First-principles data

r2SCAN+D4 gives NHCl4 (P21/m) a net magnetic moment of 0.00 μB per atom.

r2SCAN+U predicts that CsNiAsO4 (R-3) has a volume of 16.5 Å³ per atom.

r2SCAN+U, with Eu²⁺ and U = 5 eV predicts that EuPo (Fm-3m, #225) has a position of the lowest empty 4f level by r2SCAN+U of 9.0 eV and a position of the highest filled 4f level by r2SCAN+U of -1.3 eV.

In experiments on Cl3Fe (R-3), the ordered moment is 4.3 μB (for Fe, 4.2 K). r2SCAN+rVV10 gives Cl3Fe (C2/m, #12) a largest atomic moment of 3.78 μB, a magnetisation of 0.00 T and a lead of parallel spins over the best other order of -15 meV per magnetic atom.

DFT (r2SCAN) predicts that CrGeHO4 (Pm, #6) has a volume of 8.5 Å³ per atom.

DFT (r2SCAN) gives GaLuPd (P-62m, #189) a density of 10.44 g/cm³, a cohesive energy of 4.66 eV/atom and a states at Fermi level of 0.682 per eV per atom.

r2SCAN+rVV10 gives CrF6NaPd (R3, #146) (remark: the magnetic order is undecided) a largest atomic moment of 2.32 μB, a magnetisation of 0.10 T and a lead of parallel spins over the best other order of -18 meV per magnetic atom.

HSEsol gives Rb2CuSb (Cmcm) a computed band gap of 1.80 eV.